a-InGaZnO₄ (cooling rate 270 K/ps), O atom (bonded to 2 In, 1 Ga and 1 Zn; 3.52 Å from the defect) at interstitial H (charge -1; as H on metal; nearest metals In at 1.8 Å, Zn at 2.1 Å, In at 2.8 Å, Ga at 3.1 Å and Zn at 3.3 Å) by LAK on r²SCAN geometries (remark: such values missed their lab check; a learned potential made the glass; usually not the lowest form at this charge; includes a lasting rearrangement of the glass) -> ¹⁷O QCC (C_Q) 2.48 MHz